beta-Si$_3$N$_4$, C$_{\mathrm{i}}$ defect, charge +2, atom: N with 1 C at 1.39 Å and 3 Si at 1.85 to 1.96 Å, 1.4 Å from the defect / PBEsol ΔSCF on r2SCAN geometries (remark: such values missed their lab check) / N 1s core-level shift relative to the same site in the perfect crystal 3.28 eV / ΔE$_B$(N 1s) relative to the perfect-crystal N site average 2.99 eV
α-cristobalite SiO$_2$(101) with 4.9 Q³ silanols/nm², N atom (in C12H34N4Zr; bonded to H, 2 C and Zr; donating an H bond to O) of reacted Zr(NEtMe)4 (turned into C12H34N4Zr (with H2 from the slab, on O)), coverage = 0.61/nm2 / HSE06 ΔSCF on r2SCAN+rVV10 geometries (remark: not checked against measurements; other products may be lower) / shift in nitrogen 1s binding energy from that of nitrogen bonded to 2 C and Zr in gaseous tetrakis(ethylmethylamino)zirconium 2.34 eV
bare m-HfO$_2$($\bar{1}$11) surface, N atom (bonded to N) of intact adsorbed N2O, coverage = 0.76/nm2 / r2SCAN ΔSCF on r2SCAN+rVV10 geometries (remark: not checked against measurements; less sure, as electrons probably drifted into a level that the hole pulls down) / N 1s binding energy shift relative to N bonded to N in gas-phase N$_2$O -1.09 eV / final-state contribution ΔE$_{final}$ to the N 1s BE shift from N bonded to a neighboring N in gaseous N$_2$O -2.08 eV